{"compound": "Pt2Pd3Cu", "space_group": "P4/mmm, #123", "method": "EAM (force field)", "remark": "without LO-TO splitting", "highest phonon wavenumber at q = 0 (without LO–TO splitting) [cm^-1]": 222}